DFT results

With HSE06+D3(BJ), we obtain for the point defect O(S) (site 2 of 4) in Hf4S4SeTe3 (space group P3m1) (1/12 substitution) a substitutional energy of -1.76 eV.

With r2SCAN+rVV10, we obtain for the point defect Hf(Ta) (site 1 of 2) in 4Hc-TaSe2 (space group P63mc) (1/16 substitution) (remark: doubtful: it includes the strain energy of another functional's geometry) a substitutional energy of -1.15 eV.

Calculations on the point defect F(O) (site 3 of 3) in scandium oxide (Sc6O5) (space group C2/m) (1/15 substitution) with r2SCAN+D3(BJ)-ATM (remark: doubtful: it includes the strain energy of another functional's geometry) yield a substitutional energy of 2.21 eV.

With PET-OMat-S (machine-learned potential), we obtain for the point defect Cu(Mn) in CsCl-type PdMn (1/16 substitution) a substitutional energy of -0.12 eV.

Calculations on the point defect Ti(In) in CuAu-type InCuS2 (1/8 substitution) with DFT-r2SCAN yield a substitutional energy of -1.38 eV.

With DFT (LDA), we obtain for the point defect Hg(Cd) in double perovskite WCdBa2O6 (1/4 substitution) (remark: doubtful: it includes the strain energy of another functional's geometry) a substitutional energy of 2.27 eV.

Calculations on the point defect Sb(Si) in GaLiSi2O6 (space group C2/c) (1/8 substitution) with SOGGA (remark: doubtful: it includes the strain energy of another functional's geometry) yield a substitutional energy of 6.42 eV.

Calculations on the point defect Ge(In) in Y4Ru3In intermetallic (space group P4/mmm) (1/4 substitution) with SevenNet-0 (machine-learned potential) yield a substitutional energy of -0.60 eV.

With DFT-PBEsol, we obtain for the point defect Sn(Ga) (next to 6 Mg and 3 Sc) in MgScGa intermetallic (space group P31m) (1/9 substitution) a substitutional energy of 0.26 eV.

Calculations on the point defect Mg(Zn) (next to 3 Pt and 5 Zn) in Ca3Pt4Zn7 intermetallic (space group P-1) (1/14 substitution) with SevenNet-0 (machine-learned potential) yield a substitutional energy of -0.14 eV.

Calculations on the point defect C(P) (site 2 of 3) in In6P5As (space group P-4m2) (1/10 substitution) with DFT-PBEsol yield a substitutional energy of 3.35 eV.

Calculations on Si substituting for As in UAs (space group Pm-3m) (1 in 16) with MACE-MPA-0 (machine-learned potential) yield a substitutional energy of 1.12 eV.

Calculations on the point defect P(N) in WCrCN (space group P3m1) (1/9 substitution) with DFT-PBEsol yield a substitutional energy of 1.80 eV.

With GAM, we obtain for the point defect Sc(Nb) in A15 AuNb3 (1/24 substitution) a substitutional energy of -0.14 eV.

Calculations on the point defect Sb(Bi) in bismuth tantalum oxide (BiTaO4) (space group Pnc2) (1/4 substitution) with DFT-HSE06 yield a substitutional energy of 0.27 eV.

With DFT-r2SCAN, we obtain for the point defect Ag(As) in Cu3AsS4 (space group P-43m) (1/4 substitution) a substitutional energy of 0.56 eV.

With DFT-HSE06, we obtain for the point defect Se(Br) (site 1 of 2) in ordered LiBr0.5I0.5 (space group Cm) (1/12 substitution) a substitutional energy of 2.71 eV.

Calculations on Hf substituting for V (site 2 of 4) in ZrNb3V8 (space group P3m1) (1 in 24) with DFT-HSE06 yield a substitutional energy of 1.23 eV.

With rVV10, we obtain for vanadium on the Pt site (site 2 of 2) in Pt2Hf2Se3Te5 (space group P1) (1/4 substitution) (remark: doubtful: two programs disagree under rVV10) a substitutional energy of 0.11 eV.

Calculations on the point defect Ca(Rh) in TiRh3 intermetallic (space group Pm-3m) (1/24 substitution) with DFT-PBEsol yield a substitutional energy of 2.26 eV.

With DFT-r2SCAN, we obtain for the point defect Ta(Ti) in Ruddlesden-Popper TiSr2O4 (1/9 substitution) a substitutional energy of 0.88 eV.

With r2SCAN+SOC, we obtain for the point defect Sb(Si) (4-fold site) in calcium rhodium aluminum silicide (Ca2Rh4AlSi3) (space group C222) (1/9 substitution) (remark: doubtful: it includes the strain energy of another functional's geometry) a substitutional energy of 0.41 eV.

With DFT-HSE06, we obtain for V substituting for Ti in Zr3Ti3NiSb2 (space group P31m) (1 in 9) a substitutional energy of 0.57 eV.

Calculations on Au substituting for Ti (15-fold site) in Ti5Si3 (space group P63/mcm) (1 in 20) with DFT-HSE06 yield a substitutional energy of 1.59 eV.

With DFT-HSE06, we obtain for the point defect S(As) (site 4 of 7) in ordered InP0.125As0.875 (space group Cm) (1/21 substitution) (remark: doubtful: it includes the strain energy of another functional's geometry) a substitutional energy of 0.31 eV.

Calculations on Zn substituting for Cd (site 1 of 8) in Cd4S3Se (space group R3m) (1 in 24) with DFT-PBEsol yield a substitutional energy of -0.21 eV.

Calculations on the point defect Si(Ge) (5-fold site) in lanthanum copper nickel germanide (LaCuNiGe2) (space group Cmme) (1/12 substitution) with PET-OMat-S (machine-learned potential) yield a substitutional energy of -0.03 eV.

With DFT (LDA), we obtain for Ga substituting for Zn in Zn2AlNO2 (space group Cmc21) (1 in 12) (remark: doubtful: it includes the strain energy of another functional's geometry) a substitutional energy of 0.56 eV.

Calculations on the point defect Pb(Sn) (8-fold site) in In5Ga2Sn4 intermetallic (space group C2/m) (1/12 substitution) with DFT-r2SCAN yield a substitutional energy of -0.10 eV.

With revTPSS, we obtain for the point defect Bi(Te) (site 1 of 3) in a sheet of MoWSeTe3 (1/18 substitution) (remark: doubtful: it includes the strain energy of another functional's geometry) a substitutional energy of 1.55 eV.

Calculations on the point defect Rb(Ra) in radium arsenide (RaAs3) (space group C2/m) (1/8 substitution) with DFT-r2SCAN yield a substitutional energy of 1.41 eV.

With DFT-r2SCAN, we obtain for the point defect Ge(Ga) (site 6 of 6) in AlGa6P2As5 (space group Cm) (1/12 substitution) (remark: doubtful) a substitutional energy of 1.72 eV.